DFT results

compound & symmetry & system & functional & result \\
\hline
Zr$_{26}$TiO$_{54}$ & Fm-3m, #225 & no spin & DFT (r2SCAN) & volume 11 Å³ per atom \\
MnPt$_{6}$Zn$_{5}$(010) surface & Cmmm, #65 & - & DFT (r2SCAN) & work function Φ 4.7 eV \\
AgCO$_{2}$N$_{3}$ & Pbcm, #57 & - & DFT (r2SCAN) & magnetization M 0.0 μB per atom \\
Cd$_{4}$Te$_{3}$Se & Pmm2, #25 & - & a fit to the RPA's screening (on r²SCAN's bands) & range-separation parameter μ 1.14 Å⁻¹ \\
LiFe$_{47}$Ge$_{16}$ & I4/mmm, #139 & - & DFT (r2SCAN) & density 7.99 g/cm³; signed distance to the hull of all other phases (positive above) 12 meV per atom; atomisation energy per atom 4.49 eV per atom; total DOS at the Fermi energy 0.38 per eV per atom \\
bixbyite In2O3 & Ia-3 & - & an optimally tuned hybrid (PBE-based) & SR exact-exchange weight from optimal tuning 22.0 %; position variance ⟨r²⟩ − ⟨r⟩² of the tuning Wannier function 1.40 Å² \\
CaSnGeO5 & C2/c & - & r²SCAN for the defects, against the other code's G0W0 band edges & p-type pinning energy E$_{pin}$(p) − E$_{VBM}$(G₀W₀) 1.91 eV; n-type Fermi-level limit below the G₀W₀ conduction band edge 0.05 eV \\
monoclinic germanium phosphide & - & $\mathrm{Li_{i}}$ & r²SCAN+rVV10, against HSE06's band edges & donor ionisation energy (E$_{C}$ − E$_{D}$) 0.17 eV; acceptor transition level relative to the valence band maximum 0.94 eV; min(E$_{T}$ − E$_{V}$, E$_{C}$ − E$_{T}$) for the deepest defect level 0.17 eV \\